DFT results

formula, symmetry, method, remark, result
Ba2ZnHfTe5, "Cmc2_1, no. 36", r2SCAN+rVV10, -, electron band mass 0.43 m0
KMn2VCl8, "C2/m, no. 12", DFT-HSE06, -, calculated energy gap 2.7 eV
SrCa3Ag8, "R3m, no. 160", DFT-r2SCAN, "metallic, and in good metals electrons carry most of the heat", Pugh's ductility index (B/G) 3.69; longitudinal wave speed cL 3.45 km/s; transverse speed of sound 1.54 km/s; average elastic wave velocity vm 1.74 km/s; Debye temperature θD 183 K; minimum phonon thermal conductivity 0.45 W/mK
Li3YPu2S6, "C2/m, no. 12", DFT-r2SCAN, -, yttrium 4d occupation number per atom 1.7; plutonium 6d occupation number per atom 2.1; plutonium 5f occupation number per atom 5.3; DOS-weighted average of E − E_VBM over occupied Pu 5f states -0.61 eV; sulfur 3p occupation number per atom 4.8; DOS-weighted average of E − E_VBM over occupied S 3p states -2.93 eV
Ra2GdNpO6, "Fm-3m, no. 225", DFT-HSE06, -, calculated energy gap 3.1 eV
cuspidine-type Gd4Ga2O9, -, r2SCAN shifted to the HSE06 gap, -, "absorption threshold for vertical transitions at α = 1 μm⁻¹ 5.33 eV; calculated absorption onset relative to the band gap 0.11 eV; absorption threshold for vertical transitions at α = 10 μm⁻¹ 6.11 eV; linear absorption coefficient (direct transitions, 589 nm) 0.00 per μm; maximum theoretical PV efficiency for a 0.5-micrometer-thick absorber (direct absorption only) 0.0 %"
IrCu2Zn5, "I4/mmm, no. 139", DFT-r2SCAN, -, elastic stiffness constant C11 212 GPa; elastic stiffness constant C12 97.3 GPa; elastic stiffness constant C13 141 GPa; elastic stiffness constant C33 173 GPa; elastic stiffness constant C44 106 GPa; elastic stiffness constant C66 55.9 GPa
K2SrSnTe4, "I-42m, no. 121", r2SCAN+rVV10, -, magnitude of e²qQ/h at the Sr site 35.0 MHz; highest NQR transition frequency for Sr 5.84 MHz; zz component of the Sn electric-field-gradient tensor in its principal axis system -0.20 ×10²¹ V/m²; EFG asymmetry (Sn) 0.00; zz component of the Te electric-field-gradient tensor in its principal axis system 53.9 ×10²¹ V/m²; EFG asymmetry (Te) 0.16
Sc3Ga2Ge3, "I4cm, no. 108", DFT-r2SCAN, -, germanium 4s occupation number per atom 1.4; EF-referenced center of mass of the occupied Ge 4s partial DOS -8.60 eV; germanium 4p occupation number per atom 2.9; EF-referenced center of mass of the occupied Ge 4p partial DOS -2.97 eV
Ba2Ag3InGe4, "P-4m2, no. 115", DFT-r2SCAN, -, cell volume per atom 24 Å³ per atom
CsAgScCl6, C2, DFT-HSE06, -, "calculated smallest direct band-gap energy Eg,dir 1.87 eV"
silicon ditelluride, "P2_1/c, no. 14", r2SCAN+rVV10, -, elastic stiffness constant C46 3.1 GPa